DFT results

Formula & Method & Remark & Energy of formation when neutral, boron-rich, taking niobium from its bcc crystal [eV] & Energy of formation when neutral, nitrogen-rich, taking niobium from its bcc crystal [eV] \\
\hline
freestanding monolayer h-BN with Nb substituted at the N site & rev-vdW-DF2 & the same atoms are lower as another defect; depends on the cell's size; a lower bound, as the guest's own compounds aren't counted; not checked against measurements & 8.14 & 10.69 \\